4H-SnS2 in P63mc, sheet, 1 layer by PBE+D3 => electron affinity 5.22 eV [experiment: SnS2 (P-3m1): electron affinity = 4.16 eV (single crystal, 300 K, slight surface contamination, possible band bending, XPS and IPES)]
tetragonal thallium indium ditelluride in I4/mcm, (101) facet, 10.9 Å thick film by DFT-LDA => electron affinity 4.32 eV
In2PSb in P3m1, (11-20) surface, 4.4 Å film by RPBE => electron affinity 3.28 eV
trigonal Ga₂SeS in P3m1, two-dimensional crystal, 2 ML by PBE+D3(BJ) (remark: doubtful) => electron affinity 4.27 eV
columbite-type tin dioxide, (001) facet, 5.3 Å thick film by DFT-LDA => electron affinity 6.62 eV [experiment: SnO2 (P42/mnm): electron affinity = 4.5 eV]
orthorhombic Zn₃S₂Se in Imm2, (100) facet, 3.8 Å thick film by HSE06@PBE => electron affinity 2.80 eV
vacancy-ordered double perovskite rubidium hexabromostannate in Fm3̄m, (111) facet, 19.1 Å thick film by GGA-PBE => electron affinity 4.93 eV
rock-salt lithium chloride, (001) facet, 10.3 Å thick film by HSE06 hybrid DFT => electron affinity 1.04 eV
monoclinic Hf₃ZrSe₈ in C2/m, two-dimensional crystal, 2 ML by r²SCAN+D3(BJ) => electron affinity 5.06 eV
TlAlPAs in P3m1, (11-20) surface, 6.2 Å film by GGA-PBEsol => electron affinity 4.76 eV
MoSSe in P-3m1, sheet, 2 layers by PBE+D3(BJ) => electron affinity 4.59 eV
trigonal Ga₂TeSe in P3m1, two-dimensional crystal, layer count 1 by DFT-LDA (remark: doubtful) => electron affinity 4.16 eV
rutile germanium dioxide, (100) facet, 8.9 Å thick film by PBEsol+D3(BJ) => electron affinity 6.08 eV
monoclinic TiIrBr₆ in C2, two-dimensional crystal, layer count 1 by HSE06 hybrid DFT => electron affinity 4.18 eV
Ga2AsSb in R3m, (11-20) surface, 6.3 Å film by r2SCAN meta-GGA => electron affinity 4.71 eV
rhombohedral GaInO₃ in R3̄, (0001) facet, 14.1 Å thick film by GGA-PBEsol => electron affinity 4.46 eV